compound, symmetry, case, method, result, experiment
tetragonal PbTiO3, P4mm, -0.5% biaxial strain in the (110) plane, GGA-PBEsol, a-axis length 3.871 Å; unit-cell parameter c 4.172 Å; theoretical density 8.052 g cm⁻³; mean distance to the closest neighbouring atom 2.000 Å; minimum first-shell distance around Pb 2.511 Å; longest Pb bond length in the first coordination shell 2.785 Å, "unstrained PbTiO3 (P4mm): density 7.9 g/cm³ (single crystal); unstrained PbTiO3 (tetragonal perovskite, P4mm): a = 3.904, c = 4.152 Å (300 K)"
hexagonal SiO₂ (silicon(IV) oxide), P6₂22, biaxially strained by -1.5% in the (0001) plane, GGA-PBEsol, a-axis length 5.007 Å; unit-cell parameter c 5.661 Å; theoretical density 2.435 g cm⁻³; mean distance to the closest neighbouring atom 1.613 Å; minimum first-shell distance around Si 1.613 Å; longest Si bond length in the first coordination shell 1.613 Å, "unstrained SiO2 (β-quartz, P6222): a = 5.01, c = 5.446 Å, density 2.53 g/cm³"
rhombohedral Co₃PtGeSi₃, R3, pressure: 7.5 GPa, GGA-PBEsol, a-axis length 6.323 Å; unit-cell parameter c 7.924 Å; theoretical density 9.602 g cm⁻³; mean distance to the closest neighbouring atom 2.347 Å; average of the 13 shortest interatomic distances from the Pt site 2.605 Å, -
rhombohedral Ga₆N₅As, R32, pressure: 4.5 GPa, rev-vdW-DF2, a-axis length 5.763 Å; unit-cell parameter c 17.36 Å; theoretical density 5.618 g cm⁻³; mean distance to the closest neighbouring atom 1.914 Å; mean first-shell distance ⟨R⟩ for the Ga site 1.886 Å, -
Mn2Fe3, Fmmm, +2.4% uniaxial strain along [010], GGA-PBEsol, a-axis length 2.730 Å; unit-cell parameter b 4.014 Å; unit-cell parameter c 19.80 Å; theoretical density 8.495 g cm⁻³; mean distance to the closest neighbouring atom 2.392 Å; minimum first-shell distance around Mn 2.354 Å, -
rhombohedral CoPt₂NiSi₂ (cobalt platinum nickel silicide), R3m, pressure: 12 GPa, r2SCAN meta-GGA, a-axis length 4.021 Å; unit-cell parameter c 17.33 Å; theoretical density 11.58 g cm⁻³; mean distance to the closest neighbouring atom 2.278 Å; minimum first-shell distance around Si 2.194 Å; longest Si bond length in the first coordination shell 2.795 Å, -
Zr2PtNi, Amm2, -1.5% biaxial strain in the (001) plane, GGA-PBEsol, a-axis length 4.074 Å; unit-cell parameter b 3.319 Å; unit-cell parameter c 10.23 Å; theoretical density 10.47 g cm⁻³; mean distance to the closest neighbouring atom 2.688 Å; minimum first-shell distance around Ni 2.674 Å, -
FePd, R-3m, -, GGA-PBE, a-axis length 2.722 Å; unit-cell parameter c 13.05 Å; theoretical density 9.652 g cm⁻³; mean distance to the closest neighbouring atom 2.684 Å, -
Au5Pd3Sn8, P-3m1, -, r2SCAN meta-GGA, a-axis length 4.219 Å; unit-cell parameter c 22.57 Å; theoretical density 10.76 g cm⁻³; mean distance to the closest neighbouring atom 2.782 Å; minimum first-shell distance around Au 2.788 Å; longest Au bond length in the first coordination shell 2.902 Å, -
trigonal Sn₃S₅Se, P3m1, -, PBE+D3(BJ), a-axis length 3.698 Å; unit-cell parameter c 17.52 Å; theoretical density 4.765 g cm⁻³; mean distance to the closest neighbouring atom 2.603 Å, -
orthorhombic Ba₂TiRuO₆ (barium titanium ruthenium oxide), Pmm2, -, GGA-PBEsol, a-axis length 3.967 Å; unit-cell parameter b 7.999 Å; unit-cell parameter c 3.968 Å; theoretical density 6.851 g cm⁻³; mean distance to the closest neighbouring atom 2.141 Å; minimum first-shell distance around Ti 1.961 Å, -
LaLuAl2O6, I-42m, at 6 GPa, GGA-PBE, a-axis length 5.227 Å; unit-cell parameter c 7.495 Å; theoretical density 7.522 g cm⁻³; mean distance to the closest neighbouring atom 1.981 Å; minimum first-shell distance around La 2.467 Å; longest La bond length in the first coordination shell 2.854 Å, -